Computed values

tetragonal Li2AgAsS4 (I-42m) by r2SCAN+D4 → enthalpy of formation -0.75 eV per atom
rhombohedral CaNiSi2 (R-3m) by HSE06 hybrid DFT → electronic DOS in a window of about ±0.2 eV centered on the Fermi energy 0.231 states/eV per atom, average Fermi velocity 8.459 10⁵ m/s, modulus of rigidity (Hill average) 51.86 GPa, Young's modulus E in the Hill approximation 130.4 GPa, single-crystal elastic constant C11 212.3 GPa, single-crystal elastic constant C12 82.67 GPa
orthorhombic LiHS (Ama2) by optPBE-vdW → wavenumber of the lowest-lying optical phonon at the Brillouin zone centre (negative if imaginary) 132.9 cm^-1
KLiZnSe2 (I-4m2) by r2SCAN meta-GGA → ρ_calc 3.855 g/cm3, average nearest-neighbor distance ⟨d_NN⟩ 2.714 Å, a 4.101 Å, lattice parameter c 13.80 Å, average distance from the Se site to its 4 nearest neighbors 2.512 Å
TiNiB (Cmcm) by DFT (PBEsol) → mean atomic volume 10.2 Å³ per atom
trigonal Ga6N2P3As (P3m1) by DFT (PBEsol) → wavenumber of the lowest-lying optical phonon at the Brillouin zone centre (negative if imaginary) 42.75 cm^-1
NaHSe (Amm2) by rev-vdW-DF2 → computed band-gap energy 1.86 eV
tetragonal Rh2CuAl (P4/mmm) by WC → enthalpy of formation -0.51 eV per atom
trigonal CdZn2S3 (P31m) by r2SCAN meta-GGA → enthalpy of formation -0.92 eV per atom
tetragonal Rh2AuGe (P4/mmm) by PET-OMat-S (machine-learned potential) → wavenumber of the lowest-lying optical phonon at the Brillouin zone centre (negative if imaginary) 15.01 cm^-1
orthorhombic Li3Cl2At (Imm2) by r2SCAN+SOC → mean atomic volume 25.0 Å³ per atom
tetragonal MoCo (P4/mmm), biaxial ε_∥ = +2%, (001) plane by PET-OMat-S (machine-learned potential) → wavenumber of the lowest-lying optical phonon at the Brillouin zone centre (negative if imaginary) 169.0 cm^-1
Cs2TeSOF4 (Cm) by SevenNet-l3i5+D3(BJ) (machine-learned potential) → mean atomic volume 22.5 Å³ per atom
tetragonal TaGa2Al3 (P-4m2) by PET-OMat-S (machine-learned potential) → mean atomic volume 17.2 Å³ per atom
Y2ScAl6 (P6/mmm) by PET-OMAD-S (machine-learned potential) → single-crystal elastic constant C44 71.77 GPa, ν_H 0.188, longitudinal sound speed in the polycrystalline material 6.436 km s⁻¹, S-wave velocity of the polycrystalline material 3.989 km s⁻¹, θ_D from elastic constants 485.9 K
rhombohedral Cs2Na2HgAs2 (R-3m) by DFT (PBEsol) → mean atomic volume 37.1 Å³ per atom
CBrN (Pmmn), at 4 GPa by rVV10 → mean atomic volume 17.5 Å³ per atom
tetragonal Ca6MgCd3Ga2 (I4mm) by r2SCAN meta-GGA → mean atomic volume 27.0 Å³ per atom
orthorhombic Ca2Pt5AuAl4 (Cmmm), +0.75% axial strain in the [001] direction by r2SCAN meta-GGA → strain energy 0.749 meV/atom, tension-positive uniaxial stress 1.754 GPa
hexagonal GaBNAs (P-6m2) by rev-vdW-DF2 (remark: doubtful: two programs disagree under rev-vdW-DF2) → computed band-gap energy 0.23 eV
trigonal Al3N2P (P3m1), +3% [0001]/[11-20] shear strain by SevenNet-0 (machine-learned potential) (remark: without LO-TO splitting) → highest Γ-point phonon frequency 718 cm^-1
monoclinic CdZn3W4O16 (P2), biaxial ε_∥ = -1%, (100) plane by DFT (PBEsol) → computed smallest direct gap 2.926 eV
orthorhombic HfZrCoNi (Amm2), biaxial ε_∥ = -2%, (001) plane by r2SCAN+rVV10 → computed band-gap energy 0.00 eV
rhombohedral In5N4P (R3m) by DFT (PBEsol) → electronic DOS in a window of about ±0.2 eV centered on the Fermi energy 0.062 states/eV per atom, modulus of rigidity (Hill average) 39.24 GPa, Young's modulus E in the Hill approximation 105.5 GPa, single-crystal elastic constant C11 176.0 GPa, single-crystal elastic constant C12 85.50 GPa, single-crystal elastic constant C13 71.65 GPa
monoclinic GaAl3As2PSb (Pm), biaxial ε_∥ = -1%, (001) plane by r2SCAN meta-GGA (remark: without LO-TO splitting) → highest Γ-point phonon frequency 413 cm^-1
orthorhombic SeO2 (Ima2) by DFT (PBEsol) (remark: doubtful) → enthalpy of formation -0.70 eV per atom; vs experiment: SeO2 (tetragonal, P42/mbc): formation enthalpy -225.4 kJ/mol (298.15 K)
rhombohedral BaZn2Sn (R-3m) by SevenNet-0 (machine-learned potential) → single-crystal elastic constant C44 11.68 GPa, ν_H 0.397, longitudinal sound speed in the polycrystalline material 2.784 km s⁻¹, S-wave velocity of the polycrystalline material 1.149 km s⁻¹, θ_D from elastic constants 129.1 K
tetragonal InGaAl2N4 (P-42m), biaxial ε_∥ = +2.4%, (110) plane by r2SCAN meta-GGA → wavenumber of the lowest-lying optical phonon at the Brillouin zone centre (negative if imaginary) 164.9 cm^-1, κ_l,avg (300 K) 72.29 W/(m·K), κ_ph(300 K) perpendicular to the c axis 78.34 W/(m·K), lattice contribution to the c-axis thermal conductivity at room temperature 60.18 W/(m·K), average lattice thermal conductivity of the isotopically pure crystal at room temperature 73.47 W/(m·K)
awaruite (Ni3Fe) by r2SCAN meta-GGA → enthalpy of formation -0.13 eV per atom
orthorhombic AgSbS (Pmn21) by DFT (PBEsol) → ρ_calc 6.452 g/cm3, average nearest-neighbor distance ⟨d_NN⟩ 2.482 Å, a 3.799 Å, unit cell dimension b 5.406 Å, lattice parameter c 6.558 Å, average distance from the Ag site to its 6 nearest neighbors 2.702 Å
trigonal Li6NCl3 (P-3m1) by HSE06+BSE → E_b (lowest direct exciton) 0.617 eV, lowest dipole-allowed exciton energy 2.861 eV, RI at 589 nm (incl. excitons) 2.043
trigonal HfZr2C3 (P3m1), biaxial ε_∥ = -0.8%, (0001) plane by RS-DDH → computed smallest direct gap 0.720 eV